When Sr2Au4Ge3Bi in P-4m2 is calculated with r²SCAN, the interband ε2 (0.5 eV) is 84, the interband ε2 (0.75 eV) is 44, the interband ε2 (1 eV) is 21, the interband ε2 (1.25 eV) is 20, the interband ε2 (1.5 eV) is 15 and the interband ε2 (2 eV) is 11.

We ran r²SCAN on TaNi3Zn2 in P4/mmm and found that its interband ε2 (3 eV) is 11 and its interband ε2 (5 eV) is 9.9.

We ran r²SCAN on SrMg$_{3}$Pd intermetallic in P2$_{1}$/m and found that its interband ε2 (3 eV) is 4.8 and its interband ε2 (5 eV) is 2.2.

We ran r2SCAN+rVV10 on AuSnTe in Pca21 and found that its interband ε2 (3 eV) is 21 and its interband ε2 (5 eV) is 5.7.

We ran r²SCAN on Mg$_{3}$RuPd$_{2}$Sn$_{3}$ intermetallic in P$\bar{6}$2m and found that its interband ε2 (0.5 eV) is 75, its interband ε2 (0.75 eV) is 43, its interband ε2 (1 eV) is 23, its interband ε2 (1.25 eV) is 22, its interband ε2 (1.5 eV) is 22 and its interband ε2 (2 eV) is 12.

When YNi$_{2}$As$_{2}$ (yttrium nickel arsenide) in I4/mmm is calculated with r²SCAN, the interband ε2 (3 eV) is 10 and the interband ε2 (5 eV) is 8.6.

We ran r²SCAN on YAgIn$_{6}$ intermetallic in Cmmm and found that its interband ε2 (0.5 eV) is 129, its interband ε2 (0.75 eV) is 99, its interband ε2 (1 eV) is 66, its interband ε2 (1.25 eV) is 48, its interband ε2 (1.5 eV) is 45 and its interband ε2 (2 eV) is 23.

We ran r²SCAN on SrPdGaSi$_{2}$ (strontium palladium gallium silicide) in I$\bar{4}$m2 and found that its interband ε2 (0.5 eV) is 14, its interband ε2 (0.75 eV) is 28, its interband ε2 (1 eV) is 19, its interband ε2 (1.25 eV) is 12, its interband ε2 (1.5 eV) is 23 and its interband ε2 (2 eV) is 17.

When PdPt$_{4}$Zn$_{5}$ intermetallic in P4/mmm is calculated with r²SCAN, the interband ε2 (3 eV) is 9.8 and the interband ε2 (5 eV) is 6.6.

When NbMo intermetallic in Imma is calculated with r²SCAN, the interband ε2 (0.5 eV) is 50, the interband ε2 (0.75 eV) is 62, the interband ε2 (1 eV) is 46, the interband ε2 (1.25 eV) is 35, the interband ε2 (1.5 eV) is 29 and the interband ε2 (2 eV) is 25.

We ran r²SCAN on LaY4Se5 in C2/m and found that its interband ε2 (3 eV) is 1.4 and its interband ε2 (5 eV) is 6.3.

When Th$_{6}$Sb$_{3}$AsP$_{2}$ in C2/m is calculated with r2SCAN+rVV10, the interband ε2 (0.5 eV) is 49, the interband ε2 (0.75 eV) is 30, the interband ε2 (1 eV) is 25, the interband ε2 (1.25 eV) is 18, the interband ε2 (1.5 eV) is 8.9 and the interband ε2 (2 eV) is 6.1.

When DyPdAl intermetallic in Pnma is calculated with r²SCAN, the interband ε2 (0.5 eV) is 45, the interband ε2 (0.75 eV) is 36, the interband ε2 (1 eV) is 38, the interband ε2 (1.25 eV) is 36, the interband ε2 (1.5 eV) is 30 and the interband ε2 (2 eV) is 18.

We ran r²SCAN on V$_{5}$W$_{4}$Zn intermetallic in P4/mmm and found that its interband ε2 (3 eV) is 21 and its interband ε2 (5 eV) is 18.

When Ir2FeGa in Fm-3m is calculated with r²SCAN, the interband ε2 (3 eV) is 22 and the interband ε2 (5 eV) is 8.7.

When Rh$_{2}$ZnSi (rhodium zinc silicide) in Fm$\bar{3}$m is calculated with r²SCAN, the interband ε2 (3 eV) is 10 and the interband ε2 (5 eV) is 6.1.